[r²SCAN] rhombohedral In12Ga6Ge (R-3, no. 148): volume = 24.7 Å³ per atom
[r²SCAN] cubic Ba3CaNi (Pm-3m, no. 221): volume = 47.8 Å³ per atom
[r2SCAN+U+rVV10] monoclinic Rb3Cd2CrCl9 (C2/m, no. 12): volume = 26.8 Å³ per atom
[r2SCAN+rVV10] (NH4)2ReF6 (P-3m1): volume = 8.3 Å³ per atom
[r²SCAN] tetragonal BaMgCuAs2 (I-4m2, no. 119): volume = 23.1 Å³ per atom
[r²SCAN] monoclinic LiNbSiO5 (C2/c, no. 15): volume = 12.0 Å³ per atom
[r²SCAN] tetragonal K2TaO3F (I4mm, no. 107): volume = 15.3 Å³ per atom
[r²SCAN] Mg2TaNbN4 (P2/m): volume = 10.4 Å³ per atom